Calculated properties

Task: estimate the r2SCAN result for PbAm2O2 (I4/mmm).
Answer: permittivity at 633 nm (ε1) -4.6 and permittivity at 633 nm (ε2) 3.8

Task: estimate the r2SCAN result for Mg3RhSc4 (P4/mmm, no. 123).
Answer: net magnetic moment 0.00 μB/atom

Q: What does r²SCAN+rVV10 give for OSb2Se2 (C2/m, no. 12)?
A: The hole mass (at 19° from the normal to the ab plane) is 0.79 m_e, the hole mass (along b) is 0.98 m_e and the hole mass (at 19° from a) is 4.8 m_e.

Q: What does r2SCAN give for O8Ti3Zn2 (C2/m, no. 12)?
A: The gap slope with pressure is 3.6 meV/GPa, the calculated gap slope with log volume is -0.53 eV, the calculated least direct gap slope with log volume is 0.21 eV and the hydrostatic bulk modulus is 150 GPa.

Task: estimate the r2SCAN result for CuLiSe3Zr (P2_1/m, no. 11).
Answer: quadrupole coupling size (Cu) 8.72 MHz, highest NQR line (Cu) 4.42 MHz, field gradient Vzz (Zr) 2.19 ×10²¹ V/m², field gradient's asymmetry (Zr) 0.64, quadrupole coupling size (Zr) 9.32 MHz and highest NQR line (Zr) 2.62 MHz

Task: estimate the r2SCAN result for BiMgPuO6 (P-31c).
Answer: volume 13.7 Å³/atom

Task: estimate the r2SCAN result for CaMg11Rh (C2/m, no. 12).
Answer: volume 22.5 Å³/atom

Task: estimate the r2SCAN result for Ca2Pt6Si3 (P-62m, no. 189).
Answer: elastic constant (C11) 203 GPa, elastic constant (C12) 118 GPa, elastic constant (C13) 117 GPa, elastic constant (C33) 214 GPa and elastic constant (C44) 53.2 GPa